First-principles data

non-crystalline InGaZnO$_4$, O atom (bonded to 1 In and 3 Zn; 2.42 Å from the defect) at an O vacancy (charge 0; the missing O was bonded to 2 In and 1 Zn; nearest metals In at 1.8 Å, In at 1.8 Å, Zn at 2.9 Å, Zn at 3.4 Å and Ga at 3.6 Å) | HSE06 on r2SCAN geometries (remark: such values missed their lab check; a learned potential made the glass; the sign means little, as η is near 1) | ¹⁷O C_Q -2.63 MHz